Calculated properties

Q: What does transition-state theory on rev-vdW-DF2//r²SCAN+rVV10 give for the reaction O-H* + Mo(NtBu)2(NMe2)2 → O-Mo(NtBu)2(NMe2)* + HNMe2 (Mo(NtBu)2(NMe2)2 = bis(tert-butylimido)bis(dimethylamido)molybdenum) at a full inhibitor layer of butylphosphonic acid (bound by BuPO3H2 + OH* → PC4H10O3* + H2O; 5.4 per nm²), less one molecule per cell, on a-Al2O3 with a surface OH coverage of 7.2 per nm² (in-plane cell area 1.11 nm², pressure of the gas 10 Pa) (remark: not checked against measurements; crowded by its periodic images; from a constrained structure, not a true saddle; one patch of a glass that a learned potential made; the reference layer relaxed to a lower form; the slab has a lower form; with estimated vibrations)?
A: The log10 of the forward rate constant from the adsorbed state (s⁻¹) at 250 °C is -76.3.

Task: estimate the transition-state theory on HSE06-D3(BJ)//r²SCAN+rVV10 result for the reaction O-H* + HfCp(NMe2)3 → O-Hf(C5H5)(NMe2)2* + HNMe2 (HfCp(NMe2)3 = (cyclopentadienyl)tris(dimethylamido)hafnium) at a full inhibitor layer of butylphosphonic acid (bound by BuPO3H2 + OH* → PC4H10O3* + H2O; 3.4 per nm²), less one molecule per cell, on a-SiO2 with a surface OH coverage of 4.1 per nm² (in-plane cell area 1.45 nm², pressure of the gas 10 Pa) (remark: not checked against measurements; a spectator ligand has slipped on or left its metal; one patch of a glass that a learned potential made; the slab has a lower form; with estimated vibrations).
Answer: log10 of the forward rate constant from the adsorbed state (s⁻¹) at 250 °C -2.7

Q: What does transition-state theory on optB88-vdW//r²SCAN+rVV10 give for the reaction [C2H3O2]* + HfI4 → I* + [C2H3O2]HfI3* at a full inhibitor layer of acetic acid (bound by AcOH → C2H3O2* + ½ H2; 7.6 per nm²) on clean Ru(0001) (in-plane cell area 1.57 nm², pressure of the gas 10 Pa) (remark: not checked against measurements; with estimated vibrations)?
A: The log10 of the forward rate constant from the adsorbed state (s⁻¹) at 250 °C is -5.7.

Task: estimate the transition-state theory on optB88-vdW//r²SCAN+rVV10 result for the reaction N-H* + Ru(C6H6)(chd) → N-Ru(C6H6)(chd·H)* (Ru(C6H6)(chd) = (benzene)(1,3-cyclohexadiene)ruthenium) at a full inhibitor layer of acetylacetone (enol) (bound by Hacac + NH2* → C5H7O2* + NH3; 3.4 per nm²), less one molecule per cell, on non-crystalline Si3N4 with 4.3 surface NH2 and 4.3 surface NH per square nanometer (in-plane cell area 1.16 nm², pressure of the gas 10 Pa) (remark: not checked against measurements; a spectator ligand has slipped on or left its metal; an unconfirmed saddle; its edge-sharing tetrahedra may be unusually reactive; one patch of a glass that a learned potential made; the slab has a lower form; with estimated vibrations).
Answer: log10 of the forward rate constant from the adsorbed state (s⁻¹) at 250 °C -9.1

Q: What does transition-state theory on rev-vdW-DF2//r²SCAN+rVV10 give for the reaction MoF6 → MoF6* (between the inhibitors) at a full inhibitor layer of pyridine (bound by pyridine → C5H4N* + ½ H2; 4.7 per nm²), less one molecule per cell, on clean W(110) (in-plane cell area 1.48 nm², pressure of the gas 10 Pa) (remark: not checked against measurements; from a constrained structure, not a true saddle; the adsorbed precursor is ionized, so this holds only at about one per cell; the inhibitors move aside, over an unknown barrier; the top may be a constrained point on the way into the layer; with estimated vibrations)?
A: The log10 of the forward rate constant from the adsorbed state (s⁻¹) at 400 °C is 10.7.

Task: estimate the transition-state theory on HSE06-D3(BJ)//r²SCAN+rVV10 result for the reaction [C5H7O2]* + HfI4 → I* + [C5H7O2]HfI3* at a full inhibitor layer of acetylacetone (enol) (bound by Hacac + OH* → C5H7O2* + H2O; 3.3 per nm²), less one molecule per cell, on a-HfO2 with a surface OH coverage of 6.7 per nm² (in-plane cell area 1.19 nm², pressure of the gas 10 Pa) (remark: not checked against measurements; from a constrained structure, not a true saddle; one patch of a glass that a learned potential made; the constraint may raise the top; with estimated vibrations).
Answer: log10 of the forward rate constant from the adsorbed state (s⁻¹) at 250 °C -10.5

Q: What does transition-state theory on rev-vdW-DF2//r²SCAN+rVV10 give for the reaction SnCl4 → SnCl3* + Cl* on H-passivated Si(100)-2×1 with each dimer atom bonded to one H (in-plane cell area 1.18 nm², pressure of the gas 10 Pa) (remark: this method missed its lab check on sticking probabilities; with estimated vibrations)?
A: The log10 of the forward rate constant from the adsorbed state (s⁻¹) at 250 °C is -2.4.